BaTiO3 (Amm2), +1.5% biaxial strain in the (010) plane; LDA; calculated minimum direct band gap 2.386 eV; vs experimental value: unstrained BaTiO3 (tetragonal, P4mm): smallest direct gap 3.13 eV (single crystal, 298 K, from k^2 extrapolation, optical absorption edge)